DFT results

rhombohedral In4AlAsSb4 (R3m) / vdW-DF-cx / heat of formation -0.09 eV per atom